First-principles data

tantalum oxide Ta2O5 in No. 65, Er at the Ta position, 1 of 12 replaced by HSE06 -> calculated gap between filled and empty levels 0.000 eV, net spin moment of the cell 5 μB, largest spin moment on one atom 3.338 μB
SnSi6C7 in No. 146, neutral Si vacancy (site 2 of 2), simulation box of 28 atoms by WC -> calculated gap between filled and empty levels 0.259 eV
AuInCr4S8 in F-43m, neutral Au-on-Cr antisite, 28-atom cell by r²SCAN (remark: doubtful: the moment doesn't fit the electron count, so bands are partly filled on this k-mesh) -> calculated gap between filled and empty levels 0.000 eV
1T-TiS2, Bi at the S position, 1 of 18 replaced by HSE06+D3(BJ) -> calculated gap between filled and empty levels 0.000 eV
orthorhombic CuGeO3, Au at the Ge position, 1 of 6 replaced by rVV10 (remark: not the ground state; doubtful: the cells may be in different spin or electronic states, so their differences needn't come from the stated change) -> calculated gap between filled and empty levels 0.000 eV
lanthanum rhodium carbide LaRhC2 in No. 76, neutral La vacancy, simulation box of 32 atoms by r2SCAN+rVV10+SOC -> calculated gap between filled and empty levels 0.000 eV
magnesium cadmium zinc oxide MgCd3Zn2O6 in No. 8, Mn at the Zn position (site 1 of 2), 1 of 4 replaced by r2SCAN0 -> calculated gap between filled and empty levels 2.162 eV, net spin moment of the cell 5 μB, largest spin moment on one atom 4.273 μB
Ge2Sb4Se3Te5 in No. 8, I at the Se position (next to 3 Sb), 1 of 9 replaced by HSE06 -> calculated gap between filled and empty levels 0.000 eV
Hg3Se2Cl2 in No. 199, As at the Se position, 1 of 8 replaced by HSE06 -> calculated gap between filled and empty levels 1.161 eV, net spin moment of the cell 1 μB, largest spin moment on one atom 0.270 μB
Ag2HgSnSSe3 in No. 8, Au at the Hg position, 1 of 4 replaced by MS1 -> calculated gap between filled and empty levels 0.000 eV
GaAl2As2Sb in No. 44, neutral As vacancy, simulation box of 30 atoms by MS-B86bl -> calculated gap between filled and empty levels 0.000 eV
Cd2Hg4Se3Te3 in Cm by PBEsol -> calculated gap between filled and empty levels 0.000 eV
AgSbS in No. 62 by PBEsol -> calculated gap between filled and empty levels 0.000 eV
SnSi2Ge3 in No. 115, Sb at the Ge position (site 2 of 4), 1 of 12 replaced by LDA -> calculated gap between filled and empty levels 0.000 eV
barium bismuth niobium oxide Ba2BiNbO6 in No. 87, neutral Nb-on-Bi antisite, simulation box of 40 atoms by HISS -> calculated gap between filled and empty levels 0.000 eV, net spin moment of the cell 2 μB, largest spin moment on one atom 0.811 μB
In3GaSb4 in Cm, Sn substituting for Sb (site 6 of 8), 1 in 24 by HSE06 -> calculated gap between filled and empty levels 0.000 eV
yttrium nickel aluminum sulfide Y3NiAlS7 in No. 173, Cl at the S position (site 3 of 3), 1 of 14 replaced by r2SCAN0 -> calculated gap between filled and empty levels 2.515 eV, net spin moment of the cell 3 μB, largest spin moment on one atom 1.562 μB
orthorhombic AgCNS in Pnnm, V substituting for Ag, 1 in 8 by HISS -> calculated gap between filled and empty levels 1.876 eV, net spin moment of the cell 4 μB, largest spin moment on one atom 2.414 μB
yttrium scandium oxide YScO3 in No. 146, Ti at the Sc position (site 2 of 2), 1 of 8 replaced by PBE0 -> calculated gap between filled and empty levels 3.490 eV, net spin moment of the cell 1 μB, largest spin moment on one atom 0.740 μB
Ta3Al2C in P4132 by r2SCAN+rVV10+SOC -> calculated gap between filled and empty levels 0.000 eV
strontium manganese oxide Sr2Mn2O5 in No. 55, Ti at the Mn position, 1 of 8 replaced by r²SCAN (remark: not the ground state) -> calculated gap between filled and empty levels 0.000 eV
tin tungsten oxide SnWO5 in No. 5, In at the Sn position, 1 of 4 replaced by DD-PBE0 -> calculated gap between filled and empty levels 2.089 eV, net spin moment of the cell 1 μB, largest spin moment on one atom 0.743 μB
Y3Sc2AlPN5 in P1, close pair by HSE06 -> calculated gap between filled and empty levels 0.000 eV
rock-salt PbSe in No. 225, Pt at the Pb position, 6.25% Pt doping by HSE06 (remark: doubtful: the moment doesn't fit the electron count, so bands are partly filled on this k-mesh) -> calculated gap between filled and empty levels 0.000 eV, net spin moment of the cell 1 μB, largest spin moment on one atom 0.350 μB
potassium indium hydride KInH in No. 166, Na at the K position, 1 of 8 replaced by LDA (VWN) -> calculated gap between filled and empty levels 0.000 eV
stannite Cu2HgSiTe4, Pd at the Si position, 1 of 4 replaced by HSE06 (remark: doubtful: the run may have ended in a false, metastable or unconverged electronic or spin state) -> calculated gap between filled and empty levels 0.000 eV
Ta2Nb6AsP7 in No. 6, neutral Nb interstitial, simulation box of 32 atoms by optB88-vdW -> calculated gap between filled and empty levels 0.000 eV
CoTeMoO6, neutral Co vacancy in a sheet, simulation box of 36 atoms by HSE06 (remark: not the ground state) -> calculated gap between filled and empty levels 1.444 eV, net spin moment of the cell 11 μB, largest spin moment on one atom 3.147 μB
ordered HgSe0.2Te0.8 in No. 8, Au at the Hg position (site 5 of 5), 1 of 15 replaced by BEEF-vdW -> calculated gap between filled and empty levels 0.000 eV
barium copper nitride BaCuN in No. 2 by r2SCAN+D4 -> calculated gap between filled and empty levels 0.000 eV
Ga8Te3Se4S in No. 1 by LDA -> calculated gap between filled and empty levels 0.143 eV
Y3VO6 in R-3, Cl substituting for O (site 2 of 2), 1 in 24 by B1WC -> calculated gap between filled and empty levels 1.003 eV, net spin moment of the cell 9 μB, largest spin moment on one atom 2.543 μB